formula; symmetry; case; functional; remark; result
CoCp(CO)2 adsorbed on a free monolayer of h-BN; -; coverage 0.74 per nm², intact; ωB97M-V//r²SCAN+rVV10; not checked against measurements; adsorption energy (negative if bound) -0.58 eV
single Co atom adsorbed on a pseudomorphic Ir bilayer on Ru(0001); -; -; RPBE; "not checked against measurements; the added element's arrangement is assumed"; hopping diffusion barrier in the easiest direction 0.241 eV
inward diffusion of B at the Ni/Si-terminated NiSi(010) surface; -; axes b < a < c, 1.7 B atoms/nm², from its most stable site on the surface to that up to 2.15 Å deep; r²SCAN+rVV10 on rescaled rev-vdW-DF2 geometries; not checked against measurements; overall barrier (without zero-point energy) 1.35 eV
zirconium-doped P6₃mc GaN with 1.39% substitution on the gallium sublattice (6.1×10²⁰ dopant atoms/cm³); -; periodic array of neutral dopants, at the undoped r2SCAN lattice, no spin-orbit coupling; LAK on r²SCAN geometries; the same calculation in HSE06 missed its lab check; "computed change in the band gap (undoped host with as many electrons in jellium) -0.010 eV; rise of the absorption edge (undoped host with as many electrons in jellium) 1.041 eV; optical effective mass (undoped host with as many electrons in jellium) 0.373 m_e; unscreened plasma energy (undoped host with as many electrons in jellium) 1.50 eV"
MoP; No. 187; tantalum at the molybdenum position (Ta(Mo)); DFT (r2SCAN); not checked against measurements; solution energy (against bulk Ta and bulk Mo) -0.36 eV
amorphous ternary oxide containing indium and zinc in a mole ratio of 1 to 5; -; "Zn atom (bonded to 3 O; to 4 O without the defect; 2.58 Å from the defect) at an O vacancy with one H 3.5 Å away (charge -1; as H on metal; the missing O was bonded to 1 In and 3 Zn; the metals nearest to the vacant site are In at 1.6 Å, Zn at 1.9 Å, Zn at 2.6 Å, Zn at 2.6 Å and Zn at 3.0 Å)"; DFT (r2SCAN); "not checked against measurements; a learned potential made the glass; metals trap two of the electrons, and in HSE06 such forms are almost never as stable as charge +1; includes a lasting rearrangement of the glass; without the cell's charged background, about 0.2 eV higher per unit of positive charge; with the core hole its sign may differ"; "initial-state Zn 1s binding-energy shift (relative to its element's mean in the defect-free film) 0.79 eV; initial-state Zn 1s binding-energy shift (relative to the same atom without the defect) 0.88 eV"
polar orthorhombic (Pca21) HfO2 with Al on 6.25% of the cation sites and Nb on 6.25% of the cation sites; -; (001) film at -2% biaxial strain, one quasi-random Hf28Al2Nb2O64 cell, uniform polarization reversal through the tetragonal structure; DFT-PBEsol; "the same calculation in r2SCAN+rVV10 missed its lab check; the tetragonal structure is distorted; real films switch at far lower fields"; "intrinsic coercive field from the path's steepest slope (forward) 15.4 MV/cm; intrinsic coercive field from the path's steepest slope (backward) 20.1 MV/cm"
slab of Al0.25Ga0.75N with SiO2-covered polar faces; -; "Ga atom (bonded to 1 H at 1.88 Å and 4 N at 1.97 to 2.02 Å; bonded to the added H; 3.9 Å into the Al0.25Ga0.75N from the interface at the N face (000-1) of Al0.25Ga0.75N) at interstitial H (charge -1; 4.5 Å into the Al0.25Ga0.75N from the interface at the N face (000-1) of Al0.25Ga0.75N) in a stack"; HSE06 ΔSCF; "atoms' shifts narrowly missed their lab check; one small model of the interface"; core-level Ga 2p binding-energy shift (relative to the mean line inside the Al0.25Ga0.75N without the defect) -0.58 eV
Se-site-doped ZnSe (F-43m) with 3.4×10²⁰ Cl atoms per cm³ (1.56% of that sublattice); -; periodic array of neutral dopants, at the undoped r2SCAN lattice; DFT (r2SCAN); not checked against measurements; change from spin-orbit coupling in the Fermi level's depth in the band (undoped host with as many electrons in rigid bands) 0.003 eV
tetragonal rutile SnO2; -; gallium–indium complex (Ga(Sn)–In(Sn)), charge -1, spin 1/2, about Cs symmetry, nucleus: O with 1 Ga at 2.13 Å, 1 Sn at 2.16 Å and 1 In at 2.28 Å, with the most spin; r²SCAN on HSE06 geometries; in a test radical the isotropic part was over 25% off the all-electron value; "isotropic ¹⁷O hyperfine coupling a -95.0 MHz; axial ¹⁷O hyperfine coupling b (A∥ = a + 2b) -118 MHz"
rutile GeO2; P42/mnm; Ga on Ge's site next to Si on Ge's site, charge 0, spin 1/2, about Cs symmetry; r²SCAN on HSE06 geometries; -; "net spin on all the Ga atoms -0.01 electrons; net spin on all the Ge atoms -0.03 electrons; net spin on all the O atoms 1.04 electrons; net spin on all the Si atoms -0.01 electrons"
vacant Si site near the SiO2/Si(001) interface (structural model 3); -; 4.9 Å into the Si from interface 1, at a site bonded to 4 Si; TASK; "one site in one model; a nearby site is lower; a lower state of another sort isn't counted; a broken-symmetry spin state; the same calculation in HSE06 missed its lab check"; transition level above valence band of Si (0/-1) 0.50 eV
Si-N bond breaking by H2O (aqueous, Si3N4 cluster model Si(NH2)2(OH)-NHSiH3); -; 6 further explicit waters, in pure water, associative path; PBE0-D3(BJ)/SMD//B3LYP-D4; this method missed its lab check; "Gibbs energy of the reactant complex relative to the separated reactants (25 °C) 2.5 kJ/mol; Gibbs energy of the first intermediate relative to the separated reactants (adduct, 25 °C) 39.7 kJ/mol; Gibbs energy of the second intermediate relative to the separated reactants (adduct, 25 °C) 36.8 kJ/mol; Gibbs energy of the third intermediate relative to the separated reactants (adduct, 25 °C) -13.2 kJ/mol; Gibbs energy of the fourth transition state relative to the separated reactants (H transfer, 25 °C) 17.9 kJ/mol; Gibbs energy of the fourth intermediate relative to the separated reactants (adduct, 25 °C) 15.0 kJ/mol"
TiO2 in the rutile structure with Ti partially replaced by V and Li (3 and 1, respectively, in 16 formula units); -; lowest arrangement found, stress-free, space group Cm, the ideal rutile cell's axes a ≤ b, single domain at 0 K and fixed strain; DFT (LDA); "the same calculation in r2SCAN+rVV10 missed its lab check; functionals disagree on whether it's polar; the cell is polar, so this may be a frozen ferroelectric's response; undoped rutile TiO2 comes out much too soft"; "permittivity between fields of ±1 MV/cm (along c) 153; polarization induced by 1 MV/cm (along c, in the stiffer sense) 11.34 μC/cm²; energy density stored at 1 MV/cm (along c, in the stiffer sense) 5.31 J/cm³; polarization induced by 1 MV/cm (along c, in the softer sense) 15.54 μC/cm²; energy density stored at 1 MV/cm (along c, in the softer sense) 7.93 J/cm³"
reaction H2* + Cl* → HCl* + H* on Al-terminated Al3Ta(110) precovered with 8.6 Cl per nm²; -; 1.4 nm² cell; optB88-vdW//rev-vdW-DF2; "not checked against measurements; the surface itself rearranges; an adsorbed state may be short-lived; the layer rearranges into a lower form than its reference; the layer has a lower arrangement that the search missed; may include a further rebuilding of the surface"; reaction energy (each species adsorbed separately) 0.23 eV
amorphous ternary oxide containing gallium and zinc in a mole ratio of 1 to 5; -; "Zn atom (neighbours O at 1.89, 1.94, 1.97 and 2.22 Å; nearest metal Zn at 2.92 Å; 6.52 Å from the defect) at an O vacancy holding one H (charge 0; as H on metal; the missing O was bonded to 2 Ga and 1 Zn; nearest metals Ga at 1.7 Å, Zn at 2.0 Å, Ga at 2.9 Å, Zn at 3.0 Å and Zn at 3.3 Å)"; LAK on r²SCAN geometries; "a learned potential made the glass; it may ionize in a larger cell; this form is never the stable one in HSE06"; "net s spin on the atom (in its PAW sphere) 0.004 electrons; net p spin on the atom (in its PAW sphere) 0.002 electrons; net d spin on the atom (in its PAW sphere) 0.001 electrons"
initially bare Si(111)-(2×2) adatom–rest-atom surface after adsorption of 3.9 HF per nm²; -; removal of one surface atom as SiF2(g), 1.53 nm² cell; RPBE//r²SCAN+rVV10; "not checked against measurements; a rebuilt layer, which a real surface needn't reach; an upper bound"; removal energy (at the easiest site found, with any ligands taken from the surface) 1.81 eV
the gas-phase ion-pair formation e⁻ + BF3(thf) → BF3⁻ + THF⁺ + e⁻; -; thf: tetrahydrofuran; CCSD(T)//ωB97X-D3(BJ); not checked against measurements; thermochemical threshold energy at 0 K 10.78 eV
amorphous ternary oxide containing gallium and zinc in a mole ratio of 1 to 2; -; "Zn atom (bonded to 4 O; 3.83 Å from the defect) at an O vacancy holding one H (charge +1; as H on metal; the missing O was bonded to 3 Ga; nearest metals Ga at 1.8 Å, Ga at 1.9 Å, Ga at 2.5 Å, Zn at 3.4 Å and Zn at 3.6 Å)"; LAK on r²SCAN geometries; "such values missed their lab check; a learned potential made the glass; includes a lasting rearrangement of the glass"; quadrupole coupling C_Q of ⁶⁷Zn 28.1 MHz
MoOCl3(ads) → MoCl3(ads) + O(ads) on Mo(110) at an O precoverage of 10.7 nm⁻²; -; 1.12 nm² cell; r²SCAN+rVV10//rev-vdW-DF2; "the same calculation in rev-vdW-DF2 missed its lab check on clean surfaces' barriers; the layer rearranges into a higher form than its reference, and a lower one may exist; an adsorbed state may be short-lived; it may split as it lands; a ligand has nearly left the adsorbed molecule; the layer has a lower arrangement that the search missed; the barrier may be far too high, as the path may not begin at the reactant's lowest pose; only an estimate, as no saddle converged"; activation barrier from the adsorbed reactant 1.81 eV
sphalerite ZnSe; -; antimony at the zinc position (Sb(Zn)), charge +1, no free-carrier scattering, 1e20 defects/cm³; HSE06 (partly with r²SCAN force constants) + T-matrix and Boltzmann transport; "the same calculation in r2SCAN missed its lab check on dopants that give free carriers; the defect's scattering is probably a little low; from a small supercell, whose images affect the defect strongly"; lattice thermal conductivity at 300 K (with only the defect's force-constant change) 9.15 W/(m K)
interstitial F in amorphous In2O3; -; mean over sites; HISS + transition-state theory with r²SCAN prefactors; "a learned potential made the glass; not checked against measurements; a lower hop is often missed; one hop doesn't show how mobile it is"; "log10 of the lowest-barrier hop's rate per second (charge -1, F moves to another place, at 100 °C) -1.5; log10 of the lowest-barrier hop's rate per second (charge -1, F moves to another place, at 250 °C) 2.6; log10 of the lowest-barrier hop's rate per second (charge -1, F moves to another place, at 400 °C) 4.8"
HfO2; Pca21; Si on Hf's site next to Ti on Hf's site, charge -3, spin 3/2, about C1 symmetry, nucleus: O with 1 Si at 1.68 Å and 2 Hf at 2.17 to 2.22 Å, 3.65 Å from the atom with the most spin; hybrid DFT (HSE06); "a state with opposed spins is lower; the ground state is unsure; the electron may be partly the host's own; the sign means little, as η is near 1"; "quadrupole coupling eQVzz/h of ¹⁷O 3.15 MHz; field-gradient asymmetry η 0.95"
the reaction H2O* → OH* + H* on Hf/N-terminated HfN(100); -; -; rev-vdW-DF2; -; "O-H distance in the transition state (breaking bond) 1.26 Å; magnitude of the transition state's imaginary frequency (rigid slab) 1159 cm-1; net Bader charge on the adsorbate in the transition state -0.18 e; zero-point correction to the forward barrier -0.11 eV"